RPA+ on r²SCAN's orbitals gives interstitial Mn (Mn_i) diffusion in diamond-cubic carbon (neutral, unpaired electrons: 1) (remark: If the spin changes on the way, to 3 unpaired electrons, the barrier in r2SCAN could be as low as 1.38 eV; If the spin changes on the way, to 3 unpaired electrons, the barrier in HSE06 could be as low as 0.82 eV) a three-dimensional diffusion barrier of 1.90 eV.
HSE06 gives vacancy-assisted diffusion of substitutional Sc on La sites in hexagonal lanthana (-3 charge state) (remark: this method missed its lab check) a ΔEm for migration in the (0 0 1) plane of 1.69 eV.
RPA+ on HSE06's orbitals predicts that Zn migration by the interstitial mechanism in SiC (3C, charge +2) (remark: this method missed its lab check) has a three-dimensional diffusion barrier of 1.91 eV.
HSE06 gives interstitial Mn (Mn_i) diffusion in θ-aluminum oxide in C2/m, No. 12 (+2 charge state, unpaired electrons: 5) a migration barrier Em in the [0 1 0] direction of 0.75 eV.
r2SCAN gives vacancy-assisted diffusion of substitutional vanadium on Ta sites in bcc tantalum in Im-3m, No. 229 a three-dimensional migration energy of 1.04 eV, a highest saddle-point energy for solute jumps of 1.04 eV, a Qd of 3.90 eV, a formation energy of a vacancy of 3.05 eV and a solute-vacancy binding energy (positive = attractive) of 0.18 eV.
r2SCAN gives Be migration by the interstitial mechanism in MoS2 in P63/mmc (bulk 2H, charge +2) a ΔEm for migration in the (0 0 1) plane of 0.69 eV.
RPA+ on r²SCAN's orbitals predicts that I vacancy hopping in rock salt potassium iodide (+1 charge state) has a barrier height for a single migration step of 5.02 Å (shortest jump length) of 0.70 eV.
r2SCAN gives Ga migration by the vacancy mechanism in ZnSe (zinc-blende, on Zn's site, paired with a vacancy of Zn, charge -1) (remark: this method missed its lab check) a three-dimensional diffusion barrier of 1.67 eV.
RPA+ on HSE06's orbitals gives interstitial H (H_i) diffusion in zinc blende cadmium telluride (-1 charge state) (remark: this method missed its lab check) a three-dimensional diffusion barrier of 0.78 eV.
r2SCAN gives Cl migration by the interstitial mechanism in BN (zinc-blende, charge +1) (remark: this method missed its lab check) a three-dimensional diffusion barrier of 2.88 eV.
r2SCAN gives interstitial Zr (Zr_i) diffusion in zinc blende ZnS (+2 charge state) (remark: this method missed its lab check) a three-dimensional diffusion barrier of 0.74 eV.
r2SCAN predicts that vacancy-assisted diffusion of substitutional Mg on Ta sites in WC-type tantalum nitride in P-6m2, No. 187 has a ΔEm for migration in the (0 0 1) plane of 3.29 eV, a highest saddle-point energy for solute jumps of 1.26 eV and a migration barrier ΔEm in all three dimensions (upper limit) of 4.57 eV.